First-principles data

Formula  Symmetry  Case  Theory  dNN(Nb–P) at q = -1 [Å]  Displacement of Nb from the lattice site in charge state -1 [Å]
InAlP2  P-4m2  Nb on In's site  r2SCAN meta-GGA  2.49  0.02